| crystal | space group | case | method | remark | isotropic ¹⁰⁷Ag hyperfine coupling a [MHz] | axial ¹⁰⁷Ag hyperfine coupling b (A∥ = a + 2b) [MHz] |
|---|---|---|---|---|---|---|
| monoclinic ZrO2 | P21/c | Ag on Zr's site, charge +2, spin 1/2, about C1 symmetry, nucleus: Ag with 6 O at 1.96 to 2.10 Å, part of the defect, 2.87 Å from the atom with the most spin | PBEsol on HSE06 geometries | transition-metal guests' couplings missed their lab check; a lower, rearranged state exists | 2.01 | -0.19 |